Computed values

[HSEsol] γ-MoC [P-6m2], Hf substituting for Mo, 1 in 18: density of states within about 0.4 eV of the Fermi energy = 0.210 states/eV per atom
[DFT (r2SCAN)] Cr3Si-type Nb3Sb: density of states within about 0.4 eV of the Fermi energy = 0.668 states/eV per atom
[DFT (LDA)] BaMgCuAs2 [I-4m2], neutral V_Ba center, 25 atoms/cell: density of states within about 0.4 eV of the Fermi energy = 0.542 states/eV per atom
[DFT (PBEsol)] Zr3O [P6322]: density of states within about 0.4 eV of the Fermi energy = 0.694 states/eV per atom
[hybrid DFT (HSE06)] TaNbRu4Co2 [P4/mmm], neutral Ta_Nb center, 32 atoms/cell: density of states within about 0.4 eV of the Fermi energy = 0.724 states/eV per atom
[SOGGA11] ZrPtGa2 [Pnma], neutral V_Pt center, 32 atoms/cell: density of states within about 0.4 eV of the Fermi energy = 0.332 states/eV per atom
[hybrid DFT (HSE06)] In3Sn4 [I4/mmm]: density of states within about 0.4 eV of the Fermi energy = 0.450 states/eV per atom
[DFT (PBEsol)] LaNi2In [P63/mmc], Y substituting for La, 1 in 8: density of states within about 0.4 eV of the Fermi energy = 0.673 states/eV per atom